Calculated properties

* half-Heusler ZrIrAs (space group #216): DFT (r2SCAN) atomic volume 19.2 Å³ per atom
* In₄As₂NP (space group #8): hybrid DFT (HSE06) atomic volume 24.0 Å³ per atom
* Zr₃HfTi₂Ge₂Si (space group #38): PET-OMat-S (machine-learned potential) polycrystalline transverse sound velocity 3.110 km/s, Debye temperature (elastic) 388.4 K
* SrZrF₆ (space group #225): DFT (r2SCAN) (remark: doubtful) electron effective mass m* 3.52 m₀
* MoGeO2 (space group R-3m), -1% uniaxial strain along [11-20]: HSE12s atomic volume 11.3 Å³ per atom
* Ti₂NbAl₉ (space group #164): SCAN theoretical E_gap 0.00 eV
* CaAlSi (space group Cmcm): DFT (r2SCAN) electron-phonon coupling constant λ 0.414, conduction-electron mean free path at 300 K 7.323 nm
* TaIrCoAl (space group #160), -3% biaxial strain in the (110) plane: SCAN0 theoretical E_gap 1.66 eV
* Cu₃Ga (space group #221): HSE03 theoretical E_gap 0.00 eV
* Mg2IrCuN2 (space group Pmmm): DFT (PBEsol) (remark: without LO-TO splitting) highest Γ-point phonon frequency 1059 cm-1
* tetragonal scheelite BiVO₄, +1% biaxial strain in the (001) plane: DFT (PBEsol) theoretical direct band gap 2.172 eV
* CsRbLi₂Hg₂Se₄ (space group #35): DFT (PBEsol) Debye temperature (elastic) 138.8 K